* AlVO3 (R-3): the spin-polarised Bethe-Salpeter equation (on G0W0's levels from HSE06) lowest crystal-field (d-d) exciton energy calculated with the BSE 0.15 eV